First-principles data

When HfMoSi (Pnma) (r2SCAN structure, axes b < a < c) is calculated with LAK, the ρ₀λ product along a (constant mean free path approximation) is 21.5 ×10⁻¹⁶ Ω m², the ρλ along the b axis at constant λ is 26.1 ×10⁻¹⁶ Ω m², the resistivity–mean free path product for transport along c, constant-λ approximation is 22.6 ×10⁻¹⁶ Ω m² and the resistivity times electron mean free path (same λ for all states, from the directional mean of the conductivity) is 23.2 ×10⁻¹⁶ Ω m².
We ran LAK on In3Pd5 (Pbam) (r2SCAN structure, axes c < a < b) and found that its ρ₀λ product along a (constant mean free path approximation) is 16.7 ×10⁻¹⁶ Ω m², its ρλ along the b axis at constant λ is 16.0 ×10⁻¹⁶ Ω m², its resistivity–mean free path product for transport along c, constant-λ approximation is 13.8 ×10⁻¹⁶ Ω m² and its resistivity times electron mean free path (same λ for all states, from the directional mean of the conductivity) is 15.4 ×10⁻¹⁶ Ω m².
When MAX-phase CGeTi2 (r2SCAN structure) is calculated with DFT-HSE06, the ρ₀λ product along a (constant mean free path approximation) is 11.2 ×10⁻¹⁶ Ω m², the resistivity–mean free path product for transport along c, constant-λ approximation is 15.9 ×10⁻¹⁶ Ω m² and the resistivity times electron mean free path (same λ for all states, from the directional mean of the conductivity) is 12.4 ×10⁻¹⁶ Ω m².
When beta-W-type InNb3 (r2SCAN structure) is calculated with DFT-HSE06 (remark: the lattice has imaginary phonons at 295 K in one or more functionals), the ρ₀λ figure of merit in the constant-mean-free-path approximation is 9.03 ×10⁻¹⁶ Ω m².
When Au2Lu5Te2 (Cmce) (r2SCAN structure, axes b < c < a) is calculated with r²SCAN+SOC (remark: without dispersion, so weakly bound layers or chains may lie too far apart), the ρ₀λ product along a (constant mean free path approximation) is 83.0 ×10⁻¹⁶ Ω m², the ρλ along the b axis at constant λ is 47.4 ×10⁻¹⁶ Ω m², the resistivity–mean free path product for transport along c, constant-λ approximation is 34.1 ×10⁻¹⁶ Ω m² and the resistivity times electron mean free path (same λ for all states, from the directional mean of the conductivity) is 48.1 ×10⁻¹⁶ Ω m².
When BiIn (P4/nmm) (r2SCAN structure) is calculated with DFT-r2SCAN (remark: without dispersion, so weakly bound layers or chains may lie too far apart), the ρ₀λ product along a (constant mean free path approximation) is 31.5 ×10⁻¹⁶ Ω m², the resistivity–mean free path product for transport along c, constant-λ approximation is 43.9 ×10⁻¹⁶ Ω m² and the resistivity times electron mean free path (same λ for all states, from the directional mean of the conductivity) is 34.8 ×10⁻¹⁶ Ω m².
When Hg2Na (P6/mmm) (r2SCAN structure) is calculated with DFT-HSE06 (remark: the lattice has imaginary phonons at 295 K in one or more functionals), the ρ₀λ product along a (constant mean free path approximation) is 15.0 ×10⁻¹⁶ Ω m², the resistivity–mean free path product for transport along c, constant-λ approximation is 10.2 ×10⁻¹⁶ Ω m² and the resistivity times electron mean free path (same λ for all states, from the directional mean of the conductivity) is 13.0 ×10⁻¹⁶ Ω m².
When α-Ca is calculated with DFT-PBEsol (remark: not checked against measurements), the ρ₀λ figure of merit in the constant-mean-free-path approximation is 12.6 ×10⁻¹⁶ Ω m².
We ran LAK on B2Hf3Ir5 (P4/mbm) (r2SCAN structure) and found that its ρ₀λ product along a (constant mean free path approximation) is 403 ×10⁻¹⁶ Ω m², its resistivity–mean free path product for transport along c, constant-λ approximation is 5.57 ×10⁻¹⁶ Ω m² and its resistivity times electron mean free path (same λ for all states, from the directional mean of the conductivity) is 16.3 ×10⁻¹⁶ Ω m².
We ran DFT-PBEsol on B4Ir4Y (P42/n) (r2SCAN structure) and found that its ρ₀λ product along a (constant mean free path approximation) is 46.2 ×10⁻¹⁶ Ω m², its resistivity–mean free path product for transport along c, constant-λ approximation is 16.2 ×10⁻¹⁶ Ω m² and its resistivity times electron mean free path (same λ for all states, from the directional mean of the conductivity) is 28.6 ×10⁻¹⁶ Ω m².
We ran DFT-PBEsol on As4Ba3Cd2 (C2/m) (r2SCAN structure, axes b < c < a) (remark: without dispersion, so weakly bound layers or chains may lie too far apart; its Fermi surface is small, so slight doping could change this greatly; it has a gap, or nearly one, in some functional, so may be no metal) and found that its resistivity times electron mean free path (same λ for all states, from the directional mean of the conductivity) is 152 ×10⁻¹⁶ Ω m².
We ran LAK on As7Ca2Ni12 (P-6) (r2SCAN structure) and found that its ρ₀λ product along a (constant mean free path approximation) is 30.2 ×10⁻¹⁶ Ω m², its resistivity–mean free path product for transport along c, constant-λ approximation is 9.97 ×10⁻¹⁶ Ω m² and its resistivity times electron mean free path (same λ for all states, from the directional mean of the conductivity) is 18.0 ×10⁻¹⁶ Ω m².
When BPd4Sr (Pnma) (r2SCAN structure, axes b < a < c) is calculated with DFT-r2SCAN, the ρ₀λ product along a (constant mean free path approximation) is 15.6 ×10⁻¹⁶ Ω m², the ρλ along the b axis at constant λ is 28.2 ×10⁻¹⁶ Ω m², the resistivity–mean free path product for transport along c, constant-λ approximation is 41.9 ×10⁻¹⁶ Ω m² and the resistivity times electron mean free path (same λ for all states, from the directional mean of the conductivity) is 24.3 ×10⁻¹⁶ Ω m².
We ran DFT-r2SCAN on Ni7Zr2 (C2/m) (r2SCAN structure, axes a < c < b) and found that its resistivity times electron mean free path (same λ for all states, from the directional mean of the conductivity) is 13.1 ×10⁻¹⁶ Ω m².
We ran DFT-PBEsol on CaAu2Si2 (I4/mmm) (r2SCAN structure) and found that its ρ₀λ product along a (constant mean free path approximation) is 16.3 ×10⁻¹⁶ Ω m², its resistivity–mean free path product for transport along c, constant-λ approximation is 12.6 ×10⁻¹⁶ Ω m² and its resistivity times electron mean free path (same λ for all states, from the directional mean of the conductivity) is 14.9 ×10⁻¹⁶ Ω m².
When NbNiTe5 (Cmcm) (r2SCAN structure, axes a < b < c) is calculated with r²SCAN+SOC (remark: without dispersion, so weakly bound layers or chains may lie too far apart), the ρ₀λ product along a (constant mean free path approximation) is 21.5 ×10⁻¹⁶ Ω m², the ρλ along the b axis at constant λ is 236 ×10⁻¹⁶ Ω m², the resistivity–mean free path product for transport along c, constant-λ approximation is 42.5 ×10⁻¹⁶ Ω m² and the resistivity times electron mean free path (same λ for all states, from the directional mean of the conductivity) is 40.3 ×10⁻¹⁶ Ω m².
We ran LAK on AsNbNi (Pnma) (r2SCAN structure, axes b < a < c) and found that its ρ₀λ product along a (constant mean free path approximation) is 47.5 ×10⁻¹⁶ Ω m², its ρλ along the b axis at constant λ is 51.2 ×10⁻¹⁶ Ω m², its resistivity–mean free path product for transport along c, constant-λ approximation is 46.6 ×10⁻¹⁶ Ω m² and its resistivity times electron mean free path (same λ for all states, from the directional mean of the conductivity) is 48.3 ×10⁻¹⁶ Ω m².
When Au2InLu2 (P4/mbm) (r2SCAN structure) is calculated with r²SCAN+SOC, the ρ₀λ product along a (constant mean free path approximation) is 31.2 ×10⁻¹⁶ Ω m², the resistivity–mean free path product for transport along c, constant-λ approximation is 9.00 ×10⁻¹⁶ Ω m² and the resistivity times electron mean free path (same λ for all states, from the directional mean of the conductivity) is 17.1 ×10⁻¹⁶ Ω m².
We ran TASK on L12 MgAg3 (Pm-3m) (remark: not checked against measurements) and found that its ρ₀λ figure of merit in the constant-mean-free-path approximation is 8.69 ×10⁻¹⁶ Ω m².
When L21 AlNi2Ta (r2SCAN structure) is calculated with DFT-PBEsol (remark: the lattice has imaginary phonons at 295 K in one or more functionals), the ρ₀λ figure of merit in the constant-mean-free-path approximation is 12.0 ×10⁻¹⁶ Ω m².
When D022 Al3Ti (I4/mmm) (D022 structure) is calculated with RPBE (remark: not checked against measurements), the ρ₀λ product along a (constant mean free path approximation) is 14.4 ×10⁻¹⁶ Ω m², the resistivity–mean free path product for transport along c, constant-λ approximation is 15.4 ×10⁻¹⁶ Ω m² and the ρλ averaged over directions at constant λ is 14.7 ×10⁻¹⁶ Ω m².
We ran DFT-HSE06 on Hf5Sn4 (P63/mcm) (r2SCAN structure) and found that its ρ₀λ product along a (constant mean free path approximation) is 30.5 ×10⁻¹⁶ Ω m², its resistivity–mean free path product for transport along c, constant-λ approximation is 14.8 ×10⁻¹⁶ Ω m² and its resistivity times electron mean free path (same λ for all states, from the directional mean of the conductivity) is 22.5 ×10⁻¹⁶ Ω m².
We ran DFT-r2SCAN on L21 AgAuZn2 (r2SCAN structure) and found that its ρ₀λ figure of merit in the constant-mean-free-path approximation is 8.54 ×10⁻¹⁶ Ω m².
When OsSiTi (Ima2) (r2SCAN structure, axes c < a < b) is calculated with r²SCAN+SOC, the ρ₀λ product along a (constant mean free path approximation) is 22.3 ×10⁻¹⁶ Ω m², the ρλ along the b axis at constant λ is 61.1 ×10⁻¹⁶ Ω m², the resistivity–mean free path product for transport along c, constant-λ approximation is 58.5 ×10⁻¹⁶ Ω m² and the resistivity times electron mean free path (same λ for all states, from the directional mean of the conductivity) is 38.3 ×10⁻¹⁶ Ω m².
When B4Ir3Zr (P63/m) (r2SCAN structure) is calculated with r²SCAN+SOC, the ρ₀λ product along a (constant mean free path approximation) is 30.5 ×10⁻¹⁶ Ω m², the resistivity–mean free path product for transport along c, constant-λ approximation is 12.0 ×10⁻¹⁶ Ω m² and the resistivity times electron mean free path (same λ for all states, from the directional mean of the conductivity) is 20.1 ×10⁻¹⁶ Ω m².
We ran LAK on Ge2Os (C2/m) (r2SCAN structure, axes b < c < a) (remark: its Fermi surface is small, so slight doping could change this greatly; it has a gap, or nearly one, in some functional, so may be no metal) and found that its resistivity times electron mean free path (same λ for all states, from the directional mean of the conductivity) is 399 ×10⁻¹⁶ Ω m².
We ran DFT-r2SCAN on BaGe3 (P63/mmc) (r2SCAN structure) and found that its ρ₀λ product along a (constant mean free path approximation) is 43.2 ×10⁻¹⁶ Ω m², its resistivity–mean free path product for transport along c, constant-λ approximation is 8.12 ×10⁻¹⁶ Ω m² and its resistivity times electron mean free path (same λ for all states, from the directional mean of the conductivity) is 17.7 ×10⁻¹⁶ Ω m².
We ran r²SCAN+SOC on hexagonal Ni3Sn (remark: not checked against measurements) and found that its ρ₀λ product along a (constant mean free path approximation) is 19.7 ×10⁻¹⁶ Ω m², its resistivity–mean free path product for transport along c, constant-λ approximation is 7.70 ×10⁻¹⁶ Ω m² and its ρλ averaged over directions at constant λ is 13.0 ×10⁻¹⁶ Ω m².
We ran r²SCAN+SOC on Cu3Au-type Ir3Nb (r2SCAN structure) and found that its ρ₀λ figure of merit in the constant-mean-free-path approximation is 13.3 ×10⁻¹⁶ Ω m².
We ran DFT-HSE06 on ZrNi2Si2 (I4/mmm) (remark: not checked against measurements) and found that its ρ₀λ product along a (constant mean free path approximation) is 11.9 ×10⁻¹⁶ Ω m², its resistivity–mean free path product for transport along c, constant-λ approximation is 7.22 ×10⁻¹⁶ Ω m² and its ρλ averaged over directions at constant λ is 9.77 ×10⁻¹⁶ Ω m².
We ran DFT-HSE06 on tetragonal NiZn (r2SCAN structure) and found that its ρ₀λ product along a (constant mean free path approximation) is 13.9 ×10⁻¹⁶ Ω m², its resistivity–mean free path product for transport along c, constant-λ approximation is 6.26 ×10⁻¹⁶ Ω m² and its resistivity times electron mean free path (same λ for all states, from the directional mean of the conductivity) is 9.87 ×10⁻¹⁶ Ω m².
We ran DFT-r2SCAN on MoNi3 (Pmmn) (with the a axis shorter than b) (remark: not checked against measurements) and found that its ρ₀λ product along a (constant mean free path approximation) is 20.3 ×10⁻¹⁶ Ω m², its ρλ along the b axis at constant λ is 4.84 ×10⁻¹⁶ Ω m², its resistivity–mean free path product for transport along c, constant-λ approximation is 28.9 ×10⁻¹⁶ Ω m² and its ρλ averaged over directions at constant λ is 10.3 ×10⁻¹⁶ Ω m².